Calculated properties

Calculations on Zn on Ga's site next to Zn on Ga's site in InGaZnO4 (P2/m) (with its cations ordered, in its lowest form at each charge) with HSEsol (remark: not checked against measurements) yield a transition level above valence band (+1/0) of 0.02 eV, a pressure coefficient of the transition level's height above the valence band (+1/0) of 5 meV/GPa and a pressure coefficient of the transition level's depth below the conduction band (+1/0) of 18 meV/GPa.

With optB88-vdW//r2SCAN+rVV10, we obtain for the reaction Mo(CO)6 → Mo(CO)5* + CO* at a full inhibitor layer of benzotriazole (bound by benzotriazole → C6H5N3*; 2.0 per nm²) on clean (110) facet of W (surface cell area 1.48 nm²) (remark: not checked against measurements) a reaction energy (from the separated reactants to the adsorbed products) of -1.75 eV.

Calculations on a N-vacancy complex in Si (net charge +1 e) with r²SCAN (remark: such values missed their lab check; one k-point can split like atoms by about 0.3 eV; the frozen core may make Si's shifts 10 to 20% too large) yield an initial-state Si 2p binding-energy shift from the perfect crystal (mean over 3 atoms 2.5 Å from the defect's centre) of 1.03 eV, an initial-state Si 2p binding-energy shift from the perfect crystal (mean over 3 atoms 3.1 Å from the defect's centre) of 0.75 eV, an initial-state Si 2p binding-energy shift from the perfect crystal (mean over 6 atoms 3.8 Å from the defect's centre) of 0.30 eV, an initial-state Si 2p binding-energy shift from the perfect crystal (mean over 2 atoms 4.0 Å from the defect's centre) of 0.35 eV and an initial-state Si 2p binding-energy shift from the perfect crystal (mean over 3 atoms 4.6 Å from the defect's centre) of 0.03 eV.

Calculations on vacancy-assisted Ru migration in hexagonal MoC (P-6m2, hexagonal) (Mo-substitutional, in a pair with V_Mo, rich limits at Δμi = 0 or zero vacancy formation energy, whichever is reached first, without other compounds) with r²SCAN (remark: this method missed its lab check; diffusion in real samples may be far faster) yield an activation energy of diffusion with equilibrium vacancies (Mo-rich) of 9.03 eV and an activation energy of diffusion with equilibrium vacancies (C-rich) of 8.60 eV.

With r²SCAN, we obtain for a Zn atom (neighbours O at 1.98, 2.02, 2.03 and 2.26 Å; H at 1.71 Å; nearest metal Zn at 3.05 Å; 1.71 Å from the defect) at an O vacancy holding two H (charge +1; as two H on metals; the missing O was bonded to 1 In and 3 Zn; nearest metals Zn at 1.7 Å, In at 1.9 Å, Zn at 2.2 Å, Zn at 2.7 Å and In at 3.2 Å) in a-In-Zn-O (cation ratio In:Zn = 1:2) (remark: a learned potential made the glass; this form is never the stable one in HSE06) a net s spin on the atom (in its PAW sphere) of -0.002 electrons, a net p spin on the atom (in its PAW sphere) of 0.004 electrons and a net d spin on the atom (in its PAW sphere) of 0.040 electrons.

Calculations on an In atom (neighbours O at 2.03, 2.17, 2.17, 2.22, 2.24 and 2.39 Å; nearest metal Zn at 2.89 Å) in amorphous indium gallium zinc oxide with an atomic ratio of In:Ga:Zn = 2:1:3 (defect-free, melt-quenched sample 2) with LAK ΔSCF on r2SCAN geometries (remark: not checked against measurements; a learned potential made the glass) yield a core-level In 3d binding-energy shift (relative to its element's mean in the defect-free film) of 0.27 eV.

Calculations on an inhibitor layer of methanesulfonic acid (bound by MeSO3H + OH* → CH3SO3* + H2O) on SiOCH model surface of methylated a-SiO₂ (2.8 Si-CH₃/nm², 1.4 OH/nm²) (surface cell area 1.45 nm²) with optB88-vdW//r2SCAN+rVV10 (remark: r2SCAN+rVV10 missed its lab check on layers' densities and losses; another form might fill its gaps; one patch of a glass that a learned potential made; the slab may have a lower form) yield a saturation coverage (until sites run out or further molecules gain over 0.5 eV less than the first) of 0.7 molecules per nm².

With rev-vdW-DF2, we obtain for the reaction Ru(cod)* + O* → Ru(cyclo[CCH2CH2CHCHCH2CH2CH])* + OH* on Ru(0001) (cod: 1,5-cyclooctadiene) (remark: this method puts whole depositions too far uphill) a reaction energy (each species adsorbed separately) of 0.25 eV.

Calculations on Ti-decorated Σ5 (210)[001] symmetric tilt GB in face-centred cubic Cu (replacing Cu, 3.5 solute atoms per nm²) with r²SCAN (remark: the solute changed the boundary's structure) yield a shortest Ti-Cu distance of 2.48 Å, a Bader charge of the Ti solute of 1.44 e and an expansion normal to the boundary, relative to the clean one of -0.01 Å.

With ωB97M-V//ωB97X-D3(BJ), we obtain for gaseous GeCl2(NCMe) (name: (acetonitrile)dichlorogermanium) a change in the cation's energy on relaxing from the neutral's geometry of -0.82 eV.

With r2SCAN+rVV10//rev-vdW-DF2, we obtain for the surface reaction H₂* + Cl* → HCl* + H* on the Al/Sc-terminated Al₃Sc(111) surface (remark: the same calculation in rev-vdW-DF2 missed its lab check) an activation barrier from the separately adsorbed reactants of 1.35 eV.

Calculations on the reaction MoCl2* → MoCl* + Cl* on Mo(110) precovered with 7.1 N per nm² (1.12 nm² cell) with harmonic transition-state theory on r2SCAN+rVV10//rev-vdW-DF2 (remark: the same calculation in rev-vdW-DF2 missed its lab check on clean surfaces' barriers; the layer rearranges into a higher form than its reference, and a lower one may exist; the saddle has no imaginary mode on a rigid slab) yield a log10 of the forward rate constant in s⁻¹ (200 °C) of 12.4, a log10 of the forward rate constant in s⁻¹ (300 °C) of 12.4, a log10 of the forward rate constant in s⁻¹ (400 °C) of 12.4 and a log10 of the backward rate constant in s⁻¹ (300 °C, per site at unit coverages) of 10.6.

With r2SCAN ΔSCF on r2SCAN+rVV10 geometries, we obtain for a C atom (bonded to 3 H and O; one of 4 alike) of gaseous tetramethoxysilane (Si(OMe)4) (free gas-phase molecule) a core-level C 1s binding energy (from the vacuum level, calibrated to one measured line) of 292.24 eV, a core-level C 1s binding-energy shift (relative to C bonded to 4 H in gaseous CH4) of 1.40 eV, an initial-state part of the C 1s shift (relative to C bonded to 4 H in gaseous CH4) of 1.79 eV and a final-state (screening) part of the C 1s shift (relative to C bonded to 4 H in gaseous CH4) of -0.39 eV.

With RPBE//rev-vdW-DF2, we obtain for dissociation of adsorbed Al(CH₃)F₂ into Al(CH₃)F* and F* on Al-terminated Al₃Ti(110) (remark: this method puts whole depositions too far uphill) a reaction energy (each species adsorbed separately) of 0.43 eV.

Calculations on the gas-phase reaction ZnMe(SiH3) → Zn(SiH3) + Me with PBE0-D3(BJ) yield a Zn-C distance to the leaving ligand in the reactant of 1.936 Å, a total Wiberg-Mayer bond order to the leaving ligand of 0.52, a relaxed force constant of the bond that breaks of 222 N/m, a Bader charge on the leaving ligand in the reactant of -0.40 e and an electronic dissociation energy to unrelaxed fragments of 338 kJ/mol.

With r2SCAN+rVV10, we obtain for tetrakis(dimethylamido)hafnium adsorbed on a full inhibitor layer of butylamine (bound by BuNH2 → C4H11N*; 1.7 per nm²) on NH₂/NH-terminated amorphous Si₃N₄ (4.3 NH₂/nm², 4.3 NH/nm²) (surface cell area 1.16 nm²) (remark: not checked against measurements; one patch of a glass that a learned potential made; the reference layer relaxed to a lower form; the slab has a lower form) a molecular adsorption energy (negative if bound) of -1.21 eV.

With HSE06 (relaxed in HSE06), we obtain for the F_O defect in a-In-Ga-Zn-O with a cation ratio of In:Ga:Zn = 4:1:1 (mean over sites, EF = E_CBM, vs. ½F₂ and ½O₂) (remark: a learned potential made the glass; not checked against measurements; the sites that gave a value needn't be typical; some sites trap no further electrons; some of its traps are shallow in r2SCAN, and may ionise in a larger cell) a formation energy (charge -1) of 1.11 eV.

With optB88-vdW//rev-vdW-DF2, we obtain for the dissociation of adsorbed CHCHCHCHCH into adsorbed CHCHCHCCH and H on Ni/Si-terminated NiSi(010) (b < a < c setting) (remark: not checked against measurements; the surface itself rearranges) a reaction energy (each species adsorbed separately) of 0.11 eV.

With transition-state theory on HSE06-D3(BJ)//r2SCAN+rVV10, we obtain for the reaction O-H* + MoOCl4 → O-MoOCl3* + HCl at a full inhibitor layer of acetic acid (bound by AcOH + OH* → C2H3O2* + H2O; 5.4 per nm²), less one molecule per cell, on a-Al₂O₃ slab with 7.2 surface OH per nm² (lateral cell area 1.11 nm², under 10 Pa of gas) (remark: not checked against measurements; a surface atom is drawn up, over an unknown barrier; an unconfirmed saddle; one patch of a glass that a learned potential made; the reference layer relaxed to a lower form; the slab has a lower form; with estimated vibrations) a log10 of the net rate per site in s⁻¹, ignoring competing reactions (250 °C) of -6.9, a log10 of the net rate per site in s⁻¹, ignoring competing reactions (400 °C) of -5.3 and a log10 of the net rate per site in s⁻¹, ignoring competing reactions (550 °C) of -4.2.

Calculations on an N atom (in C6H16N, which has no bond to the surface; bonded to H and 3 C; donating an H bond to O) of reacted NEt3 (turned into C6H16N (with H from the slab, with no bond to the surface)) on TiN(111), with a full layer of O in the places of the next N, and H on one O in three (coverage 1.08 per nm²) with r2SCAN ΔSCF on r2SCAN+rVV10 geometries (remark: not checked against measurements; an idealized termination; other products may be lower; the hole is probably overscreened in this small cell; a charge-transfer final state, so the main line may lie higher) yield a core-level N 1s binding-energy shift (relative to N bonded to 3 C in gaseous NEt3, after adding the adsorbate-free surface's work function) of 2.09 eV and a final-state (screening) part of the N 1s shift (relative to N bonded to 3 C in gaseous NEt3, after adding the adsorbate-free surface's work function) of -1.41 eV.

With HSE, we obtain for a nitrogen–aluminum divacancy in AlN (charge +1, spin 1/2, about C1 symmetry, nucleus: N with 3 Al at 1.79 to 1.82 Å, 3.4 Å from the atom with the most spin) (remark: the sign means little, as η is near 1) a quadrupole coupling eQVzz/h of ¹⁴N of -0.28 MHz and a field-gradient asymmetry η of 0.96.

Calculations on the gas-phase ion-pair formation e⁻ + CrCp → Cr⁺ + Cp⁻ + e⁻ with PBE0-D3(BJ)//ωB97X-D3(BJ) (remark: not checked against measurements) yield a thermochemical threshold energy at 0 K of 7.60 eV.

With PBE0-D3(BJ)//ωB97X-D3(BJ), we obtain for the gas-phase dissociative ionization e⁻ + YCl3(NHMe2) → YCl3⁺ + HNMe2 + 2 e⁻ (remark: not checked against measurements) a thermochemical threshold energy at 0 K of 12.07 eV.

With r2SCAN-D4//ωB97X-D3(BJ), we obtain for gas-phase CClBrI₂ fragmenting into CBrI₂ and atomic chlorine (remark: not checked against measurements) a bond dissociation energy at 0 K of 2.64 eV.

Calculations on the gas-phase reaction Ca(dmamp)2 → Ca(dmamp) + dmamp (dmamp: 1-dimethylamino-2-methyl-2-propoxo) with a collision-limit estimate on ωB97M(2)//PBE0-D3(BJ) (remark: not checked against measurements) yield a log10 of an upper bound on the high-pressure rate constant in s⁻¹ (200 °C) of -29.5, a log10 of an upper bound on the high-pressure rate constant in s⁻¹ (300 °C) of -20.7 and a log10 of an upper bound on the high-pressure rate constant in s⁻¹ (400 °C) of -14.5.

Calculations on parallel-stacked bilayer WSe₂ in AbA BcB registry (out-of-plane pressure of 0.5 GPa, stacking labeled bottom to top, anions in uppercase) with rev-vdW-DF2 with spin-orbit coupling (remark: not checked against measurements) yield a valence band maximum relative to the vacuum above (at K) of -5.087 eV, a share of the valence band maximum on layer 1 from the bottom of 1 %, a share of the valence band maximum on layer 2 from the bottom of 99 %, a conduction band minimum relative to the vacuum above (at 0.56 of the way from Γ to K) of -4.019 eV, a share of the conduction band minimum on layer 1 from the bottom of 61 % and a share of the conduction band minimum on layer 2 from the bottom of 39 %.

With r2SCAN+rVV10, we obtain for a free-standing (011) film of 8 cation layers cut from monoclinic (P21/c) ZrO2 (at -1.5% biaxial strain, bare) (remark: this method missed its lab check) a change from the bulk in the spacing between cation layers 1 and 2 (counted from the surface, mean of both faces) of -8.8 %, a change from the bulk in the spacing between cation layers 2 and 3 (counted from the surface, mean of both faces) of 1.0 %, a change from the bulk in the spacing between cation layers 3 and 4 (counted from the surface, mean of both faces) of 0.4 % and a change from the bulk in the spacing between cation layers 4 and 5 (counted from the surface, mean of both faces) of -0.1 %.

Calculations on an In atom (with a share of the trapped electrons; neighbours O at 2.14, 2.23, 2.23 and 2.54 Å; nearest metal Ga at 2.80 Å; 1.75 Å from the defect) at an O vacancy holding one H (charge -1; as H on metal; the missing O was bonded to 2 In and 1 Ga; nearest metals Ga at 1.5 Å, In at 1.7 Å, In at 2.3 Å, Ga at 3.8 Å and In at 3.9 Å) in amorphous indium gallium zinc oxide with an atomic ratio of In:Ga:Zn = 2:1:1 with HSE06 on r2SCAN geometries (remark: such values missed their lab check, which had only other elements; a learned potential made the glass; metals trap two of the electrons, and in HSE06 such forms are almost never as stable as charge +1) yield a quadrupole coupling C_Q of ¹¹⁵In of -391 MHz and a field-gradient asymmetry η of 0.30.

Calculations on an O vacancy with 2 N in place of 2 O beside it near the interface of amorphous HfO2 on amorphous InGa3Zn2O8 (0.2 Å into the amorphous HfO2 from interface 1) with HSE (remark: one site in one model; the defect moves or rebonds away from this site) yield a net spin moment (charge state +3) of 1 μB and a largest Hirshfeld spin of one atom, on N (charge state +3) of 0.59 μB.

With HSE, we obtain for w-Al₀.₆₇Sc₀.₃₃N:Y with Y at 4.17% of cation sites (0 GPa, Al₃₀Sc₁₆Y₂N₄₈ quasirandom supercell, single configuration) a longitudinal sound speed along c at open circuit of 8.50 km/s.

With LAK on r2SCAN geometries, we obtain for an In atom (neighbours O at 2.09, 2.10, 2.13, 2.21 and 2.21 Å; nearest metal In at 3.24 Å; 2.32 Å from the defect) at an O vacancy (charge +1; the missing O was bonded to 3 In and 1 Ga; nearest metals Ga at 1.8 Å, In at 2.3 Å, In at 2.4 Å, In at 3.2 Å and In at 3.7 Å) in a-In-Ga-O (cation ratio In:Ga = 3:1) (remark: not checked against measurements; a learned potential made the glass; it may ionize in a larger cell; the isotropic part lacks core polarization; this form is never the stable one in HSE06) an isotropic ¹¹⁵In hyperfine coupling of 107 MHz, a principal ¹¹⁵In hyperfine value (smallest in size) of 96.0 MHz, a principal ¹¹⁵In hyperfine value (middle in size) of 98.0 MHz and a principal ¹¹⁵In hyperfine value (largest in size) of 126 MHz.

With PBE0-D3(BJ)//ωB97X-D3(BJ), we obtain for the gas-phase dissociative electron attachment e⁻ + GaHCl2 → GaHCl + Cl⁻ (remark: not checked against measurements) a thermochemical threshold energy at 0 K of 0.75 eV.